Computed values

We ran r2SCAN+rVV10 on the reaction Ge-Se + HCl → Ge-Cl + H-Se of one molecule with one Ge-Se bond in non-crystalline GeSe2 (local environment of one typical 2.38 Å bond before the molecule approaches: 4 Se around the attacked Ge, 2 Ge around the departing Se, with a 80° bond angle at the latter) (remark: a learned potential made the glass) and found that its attacked-Ge Bader charge is 1.00 e and its atoms-in-molecules (AIM) net charge of the leaving selenium is -0.50 e.